First-principles data

When the CaY<sub>2</sub>Te<sub>3</sub>(11-20) surface (#164) (6.5 Å film) is calculated with DFT (r2SCAN), the average distance from each atom to its closest neighbor is 3.008 Å, the film thickness (nucleus to nucleus) is 4.593 Å and the minimum atomic pair distance r<sub>min</sub> is 2.867 Å.
When VPt<sub>8</sub> (#139) is calculated with DFT-PBEsol, the formation energy is -0.29 eV per atom.